Simulation summary

Within DFT (PBEsol), a (10-10) slab of SrThCl6 (R-3) (film 9.8 angstroms in thickness) is found to have an electron affinity of 4.14 eV. CoGa2 (Fddd) was studied in DFT (PBEsol), where its electronic DOS in a window of about ±0.4 eV centered on the Fermi energy equals 0.713 states/eV per atom. Cu7Al (R-3m) was studied in EAM (force field), where its mean atomic volume equals 12.4 A^3/atom. Cu3AgGa4O8 (R-3m) was studied in DFT (PBEsol), where its reciprocal of the direction-averaged inverse hole effective mass equals 0.923 m_e, its G_Hill equals 59.09 GPa, its VRH-averaged elastic modulus E equals 158.2 GPa, its second-order elastic constant C11 equals 241.5 GPa, its second-order elastic constant C12 equals 87.18 GPa and its second-order elastic constant C13 equals 102.5 GPa.